First-principles data

Within GGA-PBEsol, Tl2Ag2HfTe4 (P42/mcm) (compare: mixture) is found to have a band gap in PBEsol of 0.43 eV.

ScCuSb (P3m1) (compare: mixture) was studied in GGA-PBEsol, where its band gap in PBEsol equals 0.00 eV.